Relaxed structures from a DFT study of H2 adsorbed on Ru(10-15) precovered with 3.0 tmm per nm²

They can include metastable forms and reference structures, such as a clean host or a free molecule. Learned potentials proposed many of the starting structures, and made any amorphous part.

A slab (C16H26Ru80), relaxed in rev-vdW-DF2 with the first 40 atoms held:
122
Lattice="12.5651 0 0 -1.1695 10.7792 0 0 0 25" pbc="T T F"
Ru 6.883 0.747 6
Ru 6.591 3.442 6
Ru 6.299 6.136 6
Ru 6.006 8.831 6
Ru 0.308 0.034 6.134
Ru 0.016 2.728 6.134
Ru -0.276 5.423 6.134
Ru -0.569 8.118 6.134
Ru 4.544 1.856 6.803
Ru 4.252 4.551 6.803
Ru 3.96 7.246 6.803
Ru 3.667 9.941 6.803
Ru 10.535 1.143 6.937
Ru 10.242 3.838 6.937
Ru 9.95 6.533 6.937
Ru 9.657 9.227 6.937
Ru 2.498 0.271 7.607
Ru 2.205 2.966 7.607
Ru 1.913 5.661 7.607
Ru 1.621 8.355 7.607
Ru 8.196 2.252 7.741
Ru 7.903 4.947 7.741
Ru 7.611 7.642 7.741
Ru 7.318 10.337 7.741
Ru 0.159 1.381 8.411
Ru -0.134 4.075 8.411
Ru -0.426 6.77 8.411
Ru -0.718 9.465 8.411
Ru 6.149 0.667 8.544
Ru 5.857 3.362 8.544
Ru 5.564 6.057 8.544
Ru 5.272 8.752 8.544
Ru 10.385 2.49 9.214
Ru 10.092 5.185 9.214
Ru 9.8 7.88 9.214
Ru 9.508 10.574 9.214
Ru 3.81 1.777 9.348
Ru 3.518 4.471 9.348
Ru 3.225 7.166 9.348
Ru 2.933 9.861 9.348
Ru 8.341 0.909 10.008
Ru 8.052 3.601 10.013
Ru 7.763 6.288 10.014
Ru 7.472 8.987 10.026
Ru 1.773 0.197 10.131
Ru 1.472 2.888 10.122
Ru 1.181 5.584 10.128
Ru 0.892 8.274 10.128
Ru 5.997 2.014 10.769
Ru 5.702 4.706 10.776
Ru 5.42 7.408 10.755
Ru 5.122 10.095 10.769
Ru 11.972 1.282 10.918
Ru 11.674 3.999 10.894
Ru 11.384 6.709 10.93
Ru 11.094 9.371 10.965
Ru 3.631 3.121 11.62
Ru 3.338 5.801 11.635
Ru 3.04 8.515 11.641
Ru 3.919 0.428 11.655
Ru 9.636 2.402 11.727
Ru 9.343 5.104 11.728
Ru 9.039 7.784 11.719
Ru 8.748 10.502 11.709
Ru 1.571 1.504 12.32
Ru 1.009 6.938 12.321
Ru 0.71 9.645 12.328
Ru 1.26 4.219 12.387
Ru 7.537 0.796 12.451
Ru 7.308 3.49 12.512
Ru 6.956 6.232 12.45
Ru 6.672 8.9 12.488
Ru 11.787 2.627 13.096
Ru 11.526 5.349 13.106
Ru 11.014 10.756 13.106
Ru 5.01 4.654 13.241
Ru 4.631 7.281 13.237
Ru 11.313 8.061 13.187
Ru 5.255 1.939 13.253
Ru 4.422 10.006 13.307
C 1.7 4.181 14.531
C 7.949 3.415 14.596
H 8.757 8.024 14.596
H 2.352 3.326 14.743
H 8.495 2.486 14.803
H 8.548 4.312 14.794
H 2.165 5.143 14.779
C 9.817 7.865 14.807
H 6.9 9.075 14.812
C 6.013 9.736 14.881
C 6.571 3.456 15.032
C 0.317 4.033 14.958
C 10.157 10.379 15.011
H 9.065 10.49 15.018
C 10.635 9.002 15.115
C -0.249 2.724 15.16
C 5.905 4.726 15.176
C -0.487 5.217 15.162
C -0.526 8.709 15.209
C 5.842 2.234 15.284
H 6.587 5.573 15.305
H 10.044 6.909 15.281
C 4.77 7.612 15.326
C 4.79 9.071 15.289
H 0.166 9.546 15.333
H 6.27 10.721 15.276
H 0.463 1.94 15.425
C 3.602 9.865 15.358
H 0.095 6.092 15.457
H 2.656 9.335 15.497
H 2.565 0.948 15.602
H 11.815 0.295 15.704
H 6.449 1.411 15.668
H 11.376 2.687 15.729
H -0.214 7.792 15.707
H 4.808 0.083 15.787
H 4.904 2.365 15.845
H 11.17 5.07 15.764
H 3.857 7.184 15.767
H 5.674 7.179 15.763
H 5.046 4.749 15.863
H 2.441 1.081 16.334

A slab (C16H24Ru80), relaxed in rev-vdW-DF2 with the first 40 atoms held:
120
Lattice="12.5651 0 0 -1.1695 10.7792 0 0 0 25" pbc="T T F"
Ru 6.883 0.747 6
Ru 6.591 3.442 6
Ru 6.299 6.136 6
Ru 6.006 8.831 6
Ru 0.308 0.034 6.134
Ru 0.016 2.728 6.134
Ru -0.276 5.423 6.134
Ru -0.569 8.118 6.134
Ru 4.544 1.856 6.803
Ru 4.252 4.551 6.803
Ru 3.96 7.246 6.803
Ru 3.667 9.941 6.803
Ru 10.535 1.143 6.937
Ru 10.242 3.838 6.937
Ru 9.95 6.533 6.937
Ru 9.657 9.227 6.937
Ru 2.498 0.271 7.607
Ru 2.205 2.966 7.607
Ru 1.913 5.661 7.607
Ru 1.621 8.355 7.607
Ru 8.196 2.252 7.741
Ru 7.903 4.947 7.741
Ru 7.611 7.642 7.741
Ru 7.318 10.337 7.741
Ru 0.159 1.381 8.411
Ru -0.134 4.075 8.411
Ru -0.426 6.77 8.411
Ru -0.718 9.465 8.411
Ru 6.149 0.667 8.544
Ru 5.857 3.362 8.544
Ru 5.564 6.057 8.544
Ru 5.272 8.752 8.544
Ru 10.385 2.49 9.214
Ru 10.092 5.185 9.214
Ru 9.8 7.88 9.214
Ru 9.508 10.574 9.214
Ru 3.81 1.777 9.348
Ru 3.518 4.471 9.348
Ru 3.225 7.166 9.348
Ru 2.933 9.861 9.348
Ru 8.345 0.907 10.015
Ru 8.055 3.593 10.015
Ru 7.764 6.293 10.027
Ru 7.465 8.994 10.01
Ru 1.764 0.192 10.122
Ru 1.474 2.888 10.129
Ru 1.184 5.578 10.129
Ru 0.896 8.281 10.13
Ru 5.996 2.012 10.774
Ru 5.713 4.712 10.752
Ru 5.415 7.399 10.775
Ru 5.12 10.098 10.769
Ru 11.967 1.303 10.896
Ru 11.676 4.013 10.928
Ru 11.094 9.367 10.92
Ru 11.386 6.675 10.963
Ru 3.923 0.427 11.619
Ru 3.633 3.109 11.634
Ru 3.333 5.819 11.639
Ru 9.635 2.409 11.73
Ru 9.331 5.089 11.72
Ru 9.039 7.806 11.713
Ru 3.043 8.514 11.652
Ru 8.759 10.488 11.727
Ru 1.301 4.239 12.321
Ru 1.002 6.953 12.326
Ru 0.697 9.585 12.318
Ru 1.554 1.533 12.388
Ru 7.596 0.798 12.514
Ru 7.245 3.543 12.453
Ru 6.965 6.202 12.485
Ru 6.661 8.883 12.453
Ru 11.808 2.644 13.106
Ru 11.309 8.057 13.106
Ru 10.925 10.705 13.098
Ru 5.3 1.966 13.24
Ru 4.92 4.591 13.241
Ru 11.61 5.363 13.184
Ru 4.721 7.317 13.312
Ru 4.375 10.03 13.254
C 1.998 1.568 14.533
C 8.225 0.728 14.603
H 9.081 5.333 14.639
H 2.705 0.759 14.752
H 8.829 1.621 14.801
H 2.397 2.562 14.774
C 10.144 5.167 14.831
H 7.593 10.575 14.814
H 7.119 6.392 14.904
C 6.846 0.78 15.037
C 0.628 1.33 14.956
C 6.232 7.05 14.957
C 10.495 7.678 15.031
C 10.972 6.3 15.126
H 9.404 7.79 15.062
C -1.017 10.762 15.14
C 6.187 2.054 15.178
C -0.261 2.452 15.172
C -0.186 6.006 15.188
H 6.869 2.903 15.303
H 10.375 4.208 15.298
C 4.963 4.93 15.334
C 4.994 6.391 15.31
H 0.505 6.848 15.296
C 3.804 7.189 15.32
C 4.939 10.342 15.289
H 2.853 6.661 15.416
H 6.475 8.036 15.355
H -0.244 10.018 15.36
H 0.244 3.355 15.523
H 11.389 2.219 15.736
H 4.027 4.507 15.732
H 0.146 5.091 15.677
H 3.819 8.192 15.742
H 11.002 8.371 15.712
H 5.535 9.517 15.685
H 10.636 10.648 15.743
H 5.842 4.486 15.811
H 3.995 10.482 15.84
H 5.326 2.083 15.862
